Calculated properties

Calculations on an inhibitor layer of trimethylamine (bound by NMe3 → C3H8N* + ½ H2) on clean Ru(0001) (A = 1.57 nm² per cell) with r²SCAN+rVV10 (remark: this method missed its lab check on layers' densities and losses) yield a saturation coverage (until sites run out or further molecules gain over 1.1 eV less than the first) of 3.2 molecules per nm².
With ωB97M-V//r²SCAN+rVV10, we obtain for an inhibitor layer of pyrrole (bound by pyrrole + OH* → C4H4N* + H2O) on amorphous SiO2 with 4.1 OH per nm² (1.45 nm² cell) (remark: r2SCAN+rVV10 missed its lab check on layers' densities and losses; one patch of a glass that a learned potential made; the full layer is unfavourable at 200 °C and 100 Pa; the slab has a lower form; this layer may not form) a saturation coverage (until sites run out or further molecules gain over 0.6 eV less than the first) of 2.8 molecules per nm².